Computed values

- orthorhombic ordered GeS₀.₂₅Se₀.₇₅ (Pmc2₁), 2D form, 2 ML: optB88-vdW (remark: doubtful) E_vac − E_CBM 3.7 eV
- PtCoO2 (R-3m), (11-20) surface, 5.7 Å film: r2SCAN+rVV10 work function φ 5.1 eV
- Sn2SiGe7C10 (C2): GFN1-xTB (tight binding) mh* (harmonic average over directions) 0.577 m_e, GH 101.8 GPa, Hill-averaged Young's modulus 253.7 GPa, ω_max(Γ) of the simulation cell 747.9 cm-1, excess enthalpy over a mechanical mixture of I4̄m2 SnSi₄C₅ and I4̄m2 SnGe₄C₅ -25.08 meV per atom, Poisson's ratio νH in the Hill approximation 0.245
- trigonal NiFeSe₂ (P3̄m1): PBE calculated bandgap energy 0.0 eV
- SnSiO4 (P21): PBEsol calculated bandgap energy 2.5 eV
- rhombohedral BiSbSTe₂ (R3m), 2D form, 2 ML: PBE+D3 (remark: doubtful) IP 4.7 eV
- orthorhombic VNb₂WO₈ (Pmmm): PBE volume 11 Å³/atom
- Al3N2As (P3m1), (11-20) surface, 9.8 Å film: PBEsol electronic density of states near the Fermi level (within about 0.2 eV) 0.061 states/eV per atom
- LaGaO3 (Imma), neutral La vacancy, 30-atom cell: optB88-vdW M_tot per cell 2.997 Bohr magnetons, maximum local spin moment 0.388 Bohr magnetons
- hexagonal ZrN (P6₃/mmc), C_{N} defect, substituted fraction x = 1/18: SevenNet-l3i5 (machine-learned potential) substitution energy E_sub 1.8 eV
- trigonal ordered MoS₀.₂₅Se₀.₇₅Te (P3m1), Te_{Se}[0] defect (site 2 of 3), pure-element reservoirs, 48-atom supercell: vdW-DF-cx (remark: doubtful: it includes the strain energy of another functional's geometry) E_form 0.6 eV
- orthorhombic AlIn₂P₂Sb (Imm2): PET-OMat-S (machine-learned potential) incompressibility 54 GPa
- Sc3C2F (P-3m1): HSE06 calculated direct band gap 1.210 eV
- B19 PtTi, (100) face, 9.3 Å slab: WC (remark: doubtful: it includes the strain energy of another functional's geometry) surface energy 2.1 J/m^2
- monoclinic ordered Al₀.₅Ga₀.₅As (Cm): LDA minimum nearest-neighbour distance 2.434 Å
- AlN, (10-10) film, about 8 Å thick, with Sc for the outermost Al: PBEsol IP 3.7 eV
- trigonal NiAuSb₂ (P3̄m1), (112̄0) face, 6.3 Å slab: PET-OMat-S (machine-learned potential) surface energy 0.7 J/m^2
- Ta5NbN3 (Cm), neutral Ta interstitial, 27-atom cell: r2SCAN maximum displacement of a host atom from its unrelaxed position 1.794 Å
- high-temperature clinoenstatite (MgSiO₃) (C2/c), (001) face, 4.9 Å slab: r2SCAN+rVV10 calculated direct band gap 4.047 eV [experiment: bulk MgSiO3 (enstatite, Pbca): band gap 8.8 eV (300 K, normal-incidence specular reflectance)]
- triclinic ordered Ta₁.₅Nb₀.₅O₅ (P1): PBEsol volume 12 Å³/atom
- orthorhombic CrV₂Cs₃F₁₂ (Amm2): PBE magnetic moment 0.4 μ_B/atom
- orthorhombic CoYC₂ (Amm2), (010) face, 4.5 Å slab: r2SCAN calculated bandgap energy 0.0 eV
- trigonal Zn₃SeTe₂ (P3m1), (112̄0) face, 6.4 Å slab: HSE06@PBE E_vac − E_CBM 3.4 eV
- α-SnS (Pnma), (010) surface, 4.0 Å film: PBE IP 5.1 eV [experiment: SnS (Pnma): ionisation energy 4.71 eV (single crystal, 300 K, XPS)]
- cubic CaCl₂ (Fm3̄m), (111) face, 3.8 Å slab: HSE06@PBE E_vac − E_CBM 2.0 eV
- orthorhombic PtGe: PBE electronic density of states near the Fermi level (within about 0.2 eV) 0.247 states/eV per atom
- skippenite (Bi₂Se₂Te) (R3̄m), 2D form, 1 ML: HSE06@PBE IP 6.2 eV
- orthorhombic Hg₂SiO₄ (Fddd), 2D form, 1 ML: LDA IP 6.8 eV
- BaSrTi2O6 (I4mm), Ni substituting for Ti, 1 in 6: HSE06 calculated HOMO-LUMO gap 0.991 eV
- rhombohedral In₇As₂Sb₅ (R3m), Pb_{In} defect (site 4 of 7), 14.3% Pb substitution: r2SCAN calculated HOMO-LUMO gap 0.000 eV
- monoclinic ordered Ga₀.₈Al₀.₂P (Cm), Vac_{P}[0] defect (site 4 of 5), pure-element reservoirs, 30-atom supercell: PBEsol (remark: doubtful: it includes the strain energy of another functional's geometry) E_form 3.6 eV
- monoclinic MgSb₂ (P2₁/m), (010) face, 4.0 Å slab: PBE work function φ 4.4 eV